Computed values

When diffusion of the As interstitial or interstitialcy along the Σ5 (210)[001] symmetric tilt grain boundary in diamond-cubic Si (charge 0) is calculated with DD-PBE0 (remark: not checked against measurements; its electronic state is unsure), the segregation energy relative to the same defect in bulk Si (negative = favorable) is -1.64 eV.